Compound & Case & Functional & Shortest distance from the molecule's H to the surface's W [Å] & Shortest distance from the molecule's Mo to the surface's W [Å] & Height of the precursor's Mo above the undisturbed layer's top heavy atom [Å] & Net Bader charge of the adsorbed molecule [e] \\
\hline
pristine W(110) & bis(cyclopentadienyl)dihydridomolybdenum adsorbed on a full inhibitor layer of aniline (bound by aniline → C6H6N* + ½ H2; 2.0 per nm²), A = 1.48 nm² per cell & r²SCAN+rVV10 & 1.88 & 2.89 & 0.0 & -0.84 \\